DFT results

Calculations on ZrIrH6Te (C2/m, no. 12) with r²SCAN yield a formation energy of -0.29 eV per atom. Calculations on Mo3Se4 (R-3, no. 148) with PBEsol yield a formation energy of -0.55 eV per atom. Calculations on NaYS2 (R-3m) with r²SCAN yield a formation energy of -2.15 eV per atom. Calculations on Sr2Mn3NiAs4 (C2/m, no. 12) with r²SCAN yield a formation energy of -0.81 eV per atom. Calculations on Tm2Pt2In (P4/mbm, no. 127) with PBE yield a formation energy of -1.10 eV per atom. With r²SCAN, we obtain for La2MnSi2H2 (Cmcm, no. 63) a formation energy of -0.75 eV per atom. Calculations on SrCaIrH5 (P4/nmm, no. 129) with r²SCAN yield a formation energy of -0.71 eV per atom. With r²SCAN, we obtain for Li2YAlO4 (I-42m, no. 121) a formation energy of -3.01 eV per atom.